{"compound": "TiAgGa", "space_group": "Amm2", "method": "r2SCAN+SOC", "formation energy [eV per atom]": -0.20}
{"compound": "Ba2SrAs2", "space_group": "P-3m1", "method": "GGA-PBEsol", "formation energy [eV per atom]": -1.07}
{"compound": "Mo2N", "space_group": "P-31m", "method": "r²SCAN", "formation energy [eV per atom]": -0.32, "lab value": "Mo2N (phase not stated): formation enthalpy -19.5 kcal/mol (298.15 K, combustion calorimetry)"}
{"compound": "ordered Zr0.5Ti0.5Si2", "space_group": "C2/m", "method": "r2SCAN+SOC", "remark": "doubtful: it includes the strain energy of another functional's geometry", "formation energy [eV per atom]": -0.31}
{"compound": "NaLi3ZrSe4", "space_group": "P-43m", "method": "PET-OMat-S+D3(BJ) (machine-learned potential)", "formation energy [eV per atom]": -1.19}
{"compound": "LiBiF4", "space_group": "I41/amd", "method": "DFT-LDA", "remark": "doubtful: it includes the strain energy of another functional's geometry", "formation energy [eV per atom]": -2.71}
{"compound": "Lu2IrNi3", "space_group": "R-3m", "method": "vdW-DF-cx", "formation energy [eV per atom]": -0.64}
{"compound": "Pt6Al2B", "space_group": "Fm-3m", "method": "PET-MAD-S 1.6 (machine-learned potential)", "formation energy [eV per atom]": -0.62}
{"compound": "Li2InAlS4", "space_group": "I-42m", "method": "PET-MAD-S 1.6 (machine-learned potential)", "formation energy [eV per atom]": -1.33}
{"compound": "ScY4N5", "space_group": "I4/m", "method": "PET-MAD-S 1.6 (machine-learned potential)", "formation energy [eV per atom]": -2.01}
{"compound": "NiPtAs2", "space_group": "P-3m1", "method": "r²SCAN", "formation energy [eV per atom]": -0.29}
{"compound": "dimanganese boride", "space_group": "I4/mcm", "method": "r²SCAN", "formation energy [eV per atom]": -0.15, "lab value": "formation enthalpy -91.6 kJ/mol, or -0.316 eV/atom (tetragonal, 298 K)"}
{"compound": "LaCuMnGe2", "space_group": "I-4m2", "method": "GGA-PBEsol", "formation energy [eV per atom]": -0.50}
{"compound": "Ag2CaSiSSe3", "space_group": "Cm", "method": "BEEF-vdW", "formation energy [eV per atom]": -0.72}
{"compound": "MgRuGa", "space_group": "Cmcm", "method": "optB88-vdW", "remark": "doubtful: it includes the strain energy of another functional's geometry", "formation energy [eV per atom]": -0.24}
{"compound": "tellurobismuthite (bismuth telluride)", "method": "r2SCAN+D3(BJ)", "formation energy [eV per atom]": -0.27, "lab value": "formation enthalpy -77.38 kJ/mol (273 K, metal solution calorimetry)"}
{"compound": "Ba2Ir2RhAuB4", "space_group": "C222", "method": "PET-OMat-S (machine-learned potential)", "formation energy [eV per atom]": -0.29}
{"compound": "LaIrPt", "space_group": "Imma", "method": "r2SCAN+rVV10", "formation energy [eV per atom]": -0.95}
{"compound": "LaAuN", "space_group": "P4/nmm", "method": "GGA-PBEsol", "formation energy [eV per atom]": -0.93}
{"compound": "WTa2S2Se4", "space_group": "Cm", "method": "rVV10", "formation energy [eV per atom]": -0.80}
{"compound": "nitinol", "space_group": "Pnma", "method": "PET-OMat-S (machine-learned potential)", "formation energy [eV per atom]": -0.41, "lab value": "TiNi (CsCl type, Pm-3m): formation enthalpy -15.9 kcal/mol (298 K)"}
{"compound": "Y2Mn3FeAl4C2", "space_group": "Fmmm", "method": "GGA-PBEsol", "formation energy [eV per atom]": -0.38}
{"compound": "CdSiO3", "space_group": "R-3", "method": "DFT-LDA", "formation energy [eV per atom]": -2.50, "lab value": "CdSiO3 (monoclinic, P21/c): formation enthalpy -1189 kJ/mol (298 K)"}
{"compound": "HfMo3C2N2", "space_group": "P-3m1", "method": "DFT-LDA", "remark": "doubtful: it includes the strain energy of another functional's geometry", "formation energy [eV per atom]": -0.72}
{"compound": "LaAuCo2", "space_group": "R3m", "method": "revTPSS", "remark": "doubtful: it includes the strain energy of another functional's geometry", "formation energy [eV per atom]": -0.08}
{"compound": "CaZrP", "space_group": "P4/nmm", "method": "DFT-LDA", "remark": "doubtful: it includes the strain energy of another functional's geometry", "formation energy [eV per atom]": -1.02}
{"compound": "Sn3As2Se6", "space_group": "P-3", "method": "PET-OMat-S (machine-learned potential)", "formation energy [eV per atom]": -0.25}
{"compound": "PdCu2", "space_group": "P-3m1", "method": "DFT-LDA", "formation energy [eV per atom]": -0.04}
{"compound": "BaCuZnAl", "space_group": "R3m", "method": "r²SCAN", "formation energy [eV per atom]": -0.25}
{"compound": "LiHg2AlSe4", "space_group": "I-4", "method": "OFR2", "formation energy [eV per atom]": -0.68}
{"compound": "Ba3Bi2", "space_group": "P-3m1", "method": "PET-OMAD-S (machine-learned potential)", "formation energy [eV per atom]": -0.93}
{"compound": "AlSiO3", "space_group": "P-31m", "method": "GGA-PBEsol", "formation energy [eV per atom]": -2.77}